- SrCa2NSb (space group P4/mmm): PBEsol formation energy per atom -1.1 eV per atom
- Mn2CuMoO6 (space group R3): PBEsol magnetization M 0.7 Bohr magnetons per atom
- Na2HgO2 (space group I4/mmm): B3LYP theoretical lowest direct band-gap energy E_dir 3.469 eV
- Au2In2Sb (space group P-3m1), uniaxial strain ∥ [11-20]: -1.5%: PET-OMAD-S (machine-learned potential) average volume per atom 23 Å3/atom
- Ti3PtS4Se2Te2 (space group P1), same cell size and shape as Sn3PtS4Se2Te2: r2SCAN+D3(BJ) (remark: doubtful: a control may not isolate what it is meant to, or may not be quite as described; without LO-TO splitting) top zone-centre optical mode 386 cm⁻¹
- WRu4Al3 (space group I4/mmm), uniaxial strain ∥ [100]: -0.75%: MACE-MPA-0 (machine-learned potential) average volume per atom 14 Å3/atom
- Ti2ZnGe (space group I4/mmm): rev-vdW-DF2 theoretical bandgap 0.0 eV
- BaCdO2 (space group P3_121): MACE-MPA-0 (machine-learned potential) formation energy per atom -1.9 eV per atom